monoclinic Ca$_2$(C$_2$O$_4$)Cl$_2$·2H$_2$O in C2/m by r²SCAN+rVV10 => mass density 2.48 g/cm3, energy above the convex hull of competing phases 1 meV/atom, cohesive energy E$_c$ 4.91 eV per atom
rhombohedral Mo$_3$VO$_6$ in R32 by r²SCAN+U => V/N 11.6 Å3/atom